At the HSE06-D3//r2SCAN+rVV10 level, O2 adsorbed on chlorinated rutile TiO2(110) with 2.6 terminal and 2.6 bridging Cl per nm² (coverage 0.87 per nm², intact) (remark: not checked against measurements; depends on the slab's thickness) shows a binding energy to the surface (negative if bound) of -0.17 eV.
At the ωB97M-V//r2SCAN+rVV10 level, MeSH adsorbed on amorphous SiO2 with 4.1 Si-CH3 per nm² (coverage 0.69 per nm², intact) (remark: not checked against measurements; one small patch, and a learned potential made the glass) shows a binding energy to the surface (negative if bound) of -0.52 eV.
According to HSE06 ΔSCF on r2SCAN geometries, a Ga atom (with a share of the trapped electrons; neighbours O at 1.87, 1.89 and 1.96 Å; nearest metal Ga at 2.38 Å; 2.82 Å from the defect) at interstitial H (charge -1; as a hydroxyl; nearest metals Ga at 2.4 Å, Ga at 2.4 Å, Ga at 2.8 Å, Ga at 3.0 Å and Ga at 3.3 Å) in amorphous Ga2O3 (remark: not checked against measurements; a learned potential made the glass; metals trap two of the electrons, and in HSE06 such forms are almost never as stable as charge +1; includes a lasting rearrangement of the glass; without the cell's charged background, about 0.2 eV higher per unit of positive charge) has a ΔEB(Ga 2p) with respect to the pristine-film Ga average of -0.33 eV.
According to B2GP-PLYP-D3(BJ)//ωB97X-D3(BJ), dissociative attachment (e + ClO → O⁻ + Cl, gas phase) (remark: not checked against measurements) has a thermodynamic threshold (T = 0 K) of 1.14 eV.
According to PBEsol, Al at the Σ13 (431)[-111] symmetric tilt grain boundary in bcc Mo (one solute atom per 1.01 nm²) (remark: the same calculation in r2SCAN missed its lab check) has an impurity segregation energy from substitutional solution in bulk molybdenum, energetically most favourable site (negative if bound) of -0.10 eV.
According to r2SCAN, a Ga atom (bonded to 5 O at 1.86 to 1.98 Å) in amorphous In-Ga-Zn oxide (In:Ga:Zn = 1:4:1) (defect-free, quenched sample 1) (remark: such values missed their lab check; a learned potential made the glass) has a ⁷¹Ga C_Q of -19.1 MHz and an EFG asymmetry parameter η of 0.86.
According to LAK ΔSCF on r2SCAN geometries, an O atom (neighbours Ga at 1.84 Å (which has 4 O), Ga at 1.87 Å (4 O), Zn at 2.00 Å (4 O); 2.7 Å from the defect) at an O vacancy holding one H (charge -1; as H on metal; the missing O was bonded to 1 In, 1 Ga and 1 Zn; nearest metals Zn at 1.8 Å, In at 2.4 Å, Ga at 2.8 Å, In at 2.9 Å and Zn at 3.0 Å) in low-density a-InGaZnO4 (ρ = 5.53 g/cm³) (remark: not checked against measurements; a learned potential made the glass; metals trap two of the electrons, and in HSE06 such forms are almost never as stable as charge +1; includes a lasting rearrangement of the glass; without the cell's charged background, about 0.2 eV higher per unit of positive charge) has a ΔEB(O 1s) with respect to the pristine-film O average of 0.92 eV.
At the r2SCAN level, off-center F on the Si site in TaSi2 [P6222] (remark: not checked against measurements) shows a defect formation energy relative to the lowest-energy F site at the Ta-rich limit where a native defect becomes spontaneous of 0.00 eV, a defect formation energy relative to the lowest-energy F site at the Si-rich limit where a native defect becomes spontaneous of 2.55 eV and a ΔEf relative to the most stable F site (midpoint chemical potentials) of 0.00 eV.
At the PBE0-D3(BJ) level, the gas-phase reaction SiH3Cl + H2O → SiH2Cl(OH) + H2 shows a molar enthalpy of reaction, Δ_rH_m, at 298 K of -82.4 kJ mol⁻¹ and an entropy of reaction, ΔS_rxn (T = 298 K, P = 1 bar) of -14 J/(mol K).
At the r2SCAN on r2SCAN+rVV10 geometries level, an F atom (bonded to C; one of 3 alike) of intact adsorbed CF3COOH on bare Cu(111) (coverage 1.14 per nm²) (remark: the hole is probably overscreened in this small cell; a charge-transfer final state, so the main line may lie higher) shows a final-state Bader charge of F, including the core-hole charge of 0.04 e and an adsorbate's uptake of Bader electrons in response to core ionisation (overstates the charge transfer) of 0.67.
At the LAK on r2SCAN geometries level, an O atom (bonded to 4 In; 3.62 Å from the defect) at an O vacancy (charge 0; the missing O was bonded to 4 In; nearest metals In at 1.6 Å, In at 2.0 Å, In at 2.2 Å, In at 2.6 Å and Ga at 3.7 Å) in amorphous In-Ga-Zn-O (In:Ga:Zn = 4:1:1) (remark: such values missed their lab check; a learned potential made the glass; it may ionize in a larger cell; the sign means little, as η is near 1) shows an electric quadrupole coupling constant C_Q of the O-17 nucleus of -0.80 MHz.
According to transition-state theory on r2SCAN+rVV10, the reaction pyrrole → NC4H4* + H* (by N-H scission, with the H going to the surface's N) on TiN (100), bare (1.16 nm² cell, gas at 10 Pa) (remark: this method missed its lab check on sticking probabilities; the product can fall back, so it assumes a further step that takes 1 s) has a log10(r_net / s⁻¹) per site at 150 °C, competing reactions neglected of -5.8, a log10(r_net / s⁻¹) per site at 250 °C, competing reactions neglected of -7.1, a log10(r_net / s⁻¹) per site at 350 °C, competing reactions neglected of -8.0 and a log10(r_net / s⁻¹) per site at 450 °C, competing reactions neglected of -8.5.